Simulation summary

Hf<sub>5</sub>Si<sub>3</sub> (P6<sub>3</sub>/mcm, No. 193), interstitial O by DFT-r2SCAN → binding energy E<sub>b</sub> of one inserted O atom 5.54 eV, effective volume of one added oxygen atom -3.2 Å^3, ΔM<sub>tot</sub> of the cell on adding one O atom 0.00 μB
Ti9VB2Sb6 (P312), interstitial O by DFT-PBEsol → binding energy E<sub>b</sub> of one inserted O atom 1.72 eV, effective volume of one added oxygen atom 12.0 Å^3, ΔM<sub>tot</sub> of the cell on adding one O atom 0.00 μB
Ti8VB18 (P6/mmm), interstitial O by DFT-r2SCAN → binding energy E<sub>b</sub> of one inserted O atom -2.06 eV
Nb<sub>6</sub>SiSb (Pm-3, No. 200), interstitial O by DFT-r2SCAN (remark: in a cell of 16 atoms) → binding energy E<sub>b</sub> of one inserted O atom 2.54 eV, effective volume of one added oxygen atom 11.8 Å^3